Calculated properties

With ωB97M-V/SMD//B3LYP-D4, we obtain for the oxidation of Si(GeH3)2(OH)-SiH3 (a cluster analogue of SiGe) at its Si-Si linkage by H2O2 in aqueous media (pathway other than the lowest located, oxidation via two or more elementary steps, 3 additional waters treated explicitly, 1 molar etchant) (remark: this method missed its lab check) a Gibbs energy of activation at 25 °C taken as the largest increase from the reactants or any preceding minimum of 118.4 kJ/mol. Calculations on the dissociation of cyclo[CH(O)CH2CH2CHCHCH]* into chd* and O* on the Mo(110) surface (chd: 1,3-cyclohexadiene) with r²SCAN+rVV10//rev-vdW-DF2 (remark: not checked against measurements) yield a ΔE of reaction with adsorbates at infinite separation of -1.42 eV. With ωB97M-V//ωB97X-D3(BJ), we obtain for the gas-phase reaction Mo(N(CH3)2)4 + SiH3OH → Mo(N(CH3)2)3(OSiH3) + HN(CH3)2 (second reactant: a molecular model of a lone silanol, in its smallest model; surface modeled: silica) (remark: not checked against measurements) a ΔH‡(298 K) relative to separated reactants on the singlet surface of -16.8 kJ/mol. With r2SCAN meta-GGA, we obtain for the (W(Hf)–V(Hf)) defect complex in baddeleyite-type hafnium oxide (lowest-energy configuration for each charge state) (remark: the supercell may bias an open shell's anisotropy; not checked against measurements) a lowest eigenvalue of the elastic dipole tensor in charge state -3, with the Fermi level at the VBM (positive for lattice expansion) of -3.0 eV, a middle principal elastic dipole moment at charge -3, Fermi level at VBM (sign convention: positive expands the crystal) of -1.5 eV and a highest elastic dipole principal value for the defect with charge -3, Fermi level at the top of the valence band (expansion positive) of 12.5 eV. With transition-state theory on HSE06-D3(BJ)//r²SCAN+rVV10, we obtain for the etch step (*Si)SiF3 + HF(g) + NH3(g) → *SiH + NH3(g) + SiF4(g) (HF breaking the last Si-Si back bond, with NH3 as the proton's relay; once the site has reacted with 2 HF) on Si(100)-(2×1), with one H on each dimer atom (1.18 nm² cell) (remark: r2SCAN+rVV10 missed its lab check on barriers; a higher saddle may lie on the way) a log10 k (k in s⁻¹) at 25 °C, starting from an intermediate of 4.8, a log10 k (k in s⁻¹) at 250 °C, starting from an intermediate of 8.5 and a log10 k (k in s⁻¹) at 600 °C, starting from an intermediate of 10.5. With transition-state theory on rev-vdW-DF2//r²SCAN+rVV10 (no better than guessing on published processes), we obtain for the initial uptake of tricarbonyl(trimethylenemethane)ruthenium after the inhibitor aniline (100 Pa; a full layer wherever it stays) on disordered RuO2 layer on Ru(0001), with 3.8 OH per nm² (a model of ruthenium's native oxide) versus amorphous SiO2 with 4.1 OH per nm² (precursor pressure at the surface 10 Pa) (remark: this method missed its lab check on sticking probabilities; first steps on ideal surfaces, not a film's selectivity; one patch of a glass that a learned potential made; the reference surface relaxed to a lower form; the slab has a lower form; this approach missed its lab check on selectivity; uptake on oxidised Ru may be too low) a log10 of the uptake rate ratio, surface-oxidized Ru versus SiO2, 150 °C of -36.3. Calculations on aqueous-phase Ge–H bond breaking induced by OH⁻ in the Ge(SiH3)(OH)2–H cluster representing SiGe (3 additional explicit waters, etchant concentration 1 mol/L, associative mechanism, alternative to the lowest-energy path located) with r²SCAN-D4/SMD//B3LYP-D4 (remark: this method missed its lab check; ωB97M-V's barriers for Ge and SiGe are far above those from measured etch rates) yield a Gibbs energy of activation at 25 °C taken as the largest increase from the reactants or any preceding minimum of 71.2 kJ/mol. With transition-state theory on rev-vdW-DF2//r²SCAN+rVV10, we obtain for the reaction RuO4 → RuO4* (in which the surface's Si-N bond parts) on amorphous Si3N4 with surface densities of 4.3 NH2 and 4.3 NH per nm² (in-plane cell area 1.16 nm², pressure of the gas 10 Pa) (remark: this method missed its lab check on sticking probabilities; an electron probably moves on adsorption; an unconfirmed saddle; its edge-sharing tetrahedra may be unusually reactive; its electronic state is in doubt; one patch of a glass that a learned potential made; the slab has a lower form; with estimated vibrations) an Arrhenius activation energy of the reaction from the adsorbed state at 250 °C of 1.05 eV and a log10 of the forward rate constant from the adsorbed state (s⁻¹) at 250 °C of 3.6. With r2SCAN meta-GGA, we obtain for tetragonal (P42/nmc) ZrO2 with Be on 3.12% of the cation sites and compensating vacancies on 1.56% of the O sites (clamped to the polar phase's (111) plane at -2% biaxial strain, in its own lowest orientation, one quasi-random Zr31BeO63 cell) (remark: not checked against measurements; the tetragonal cell is distorted, and is tetragonal only on average) an average ion-clamped dielectric constant ε∞ of 4.96. With r2SCAN meta-GGA, we obtain for interstitial Ga in InGaZnO4 in P2/m (Ga and Zn ordered in rows, charge +1, on the In site with 6 O at 2.15 to 2.21 Å) (remark: such values missed their lab check, which had only other elements; metastable, as the same atoms form a lower defect) an initial-state In 3d core-level shift ΔEB with respect to the perfect crystal for the atom at 1.2 Å from the defect centre of 0.52 eV, an initial-state Ga 2p core-level shift ΔEB with respect to the perfect crystal for the atom at 1.2 Å from the defect centre of 0.62 eV, an initial-state Zn 2p core-level shift ΔEB with respect to the perfect crystal for the atom at 3.8 Å from the defect centre of 0.57 eV, an initial-state Ga 2p BE shift vs. the perfect crystal (avg. of 2 atoms, 3.8 Å from defect center) of 0.54 eV, an initial-state Zn 2p core-level shift ΔEB with respect to the perfect crystal for the atom at 3.9 Å from the defect centre of 0.59 eV and an initial-state Ga 2p BE shift vs. the perfect crystal (avg. of 2 atoms, 3.9 Å from defect center) of 0.53 eV. With transition-state theory on RPBE//r²SCAN+rVV10, we obtain for the reaction AsH3(g) → AsH2* + H* (dissociative adsorption; AsH2 goes to the In atom and H to the P atom) at two bonded surface atoms (bare In and bare P) on pristine (110) facet of InP (1.47 nm² supercell) (remark: r2SCAN+rVV10 missed its lab check on barriers) a log10 reaction rate (s⁻¹ per free site, from the gas, 1 Torr, 400 °C) of -4.4, a log10 reaction rate (s⁻¹ per free site, from the gas, 1 Torr, 550 °C) of -3.0 and a log10 reaction rate (s⁻¹ per free site, from the gas, 1 Torr, 700 °C) of -2.1. With LAK + Landauer transport, we obtain for the hcp Ru(0001) / Y-terminated CrB-type YSi(010) junction (listed from the bottom up, matched at 16:6 surface cells, strained by up to 1.4%, each crystal's close-packed rows turned from the last one's by 23°) (remark: the same calculation in r2SCAN missed its lab check on sharp joins of pure metals; an idealized interface) an area-normalized resistance of 4.21 fΩ m², an average electron reflection coefficient, incident from the bottom Ru of 90.7 %, a R̄ for electrons incident from the upper YSi of 43.5 % and a Landauer conductance per unit cross-sectional area of 0.1594 ×10¹⁵ S/m². Calculations on the gas-phase reaction Co(Me-amd)2 + H2O → Co(OH)(Me-amd) + HMe-amd (Me-amd: N,N'-dimethylacetamidinato) with r²SCAN-D4//PBE0-D3(BJ) (remark: not checked against measurements; a ground state's spin is unsure) yield a ΔH_298K for the reaction of 52.1 kJ/mol. With a mean-field microkinetic model on optB88-vdW//rev-vdW-DF2 (worse than guessing on published processes), we obtain for thermal ALD of Ni2Si on Ni-terminated δ-Ni2Si(100) (axes b < a < c) from Ni(tmeda)Cl2, then Si2Cl6, then H2 (doses: 10 Pa for 2 s then 100 Pa for 10 s then 100 Pa for 10 s, with 5 s purges, tmeda: tetramethylethylenediamine) (remark: this model missed its lab check; growth from the precursor alone may be false; the model has no sink for the precursor's carbon, so any that stays limits growth; no sign that the precursor is stable; a dose's limit may be the assumed depth at some temperatures) an upper temperature limit of the ALD window (scanned from 50 to 400 °C) of 400 °C. Calculations on tetragonal ZrO2 in P42/nmc with Y at 6.25% and Ge at 3.12% of the cation sites and O vacancies at 1.56% of the O sites for charge neutrality (zero stress, one Zr29Y2GeO63 special quasirandom structure (SQS)) with DFT (PBEsol) (remark: not checked against measurements) yield a pseudocubic lattice parameter, shortest axis of 5.089 angstrom, an intermediate pseudocubic lattice parameter of 5.089 angstrom and a longest pseudocubic lattice parameter of 5.146 angstrom. Calculations on gaseous Hf(OH)3⁺ (singlet, cation of: trihydroxohafnium) with ωB97X-D3(BJ) yield an E_ZPE of 1.067 eV, a lowest harmonic wavenumber ν̃_min of 103 cm⁻¹ and a maximum harmonic wavenumber ν̃_max of 3940 cm⁻¹.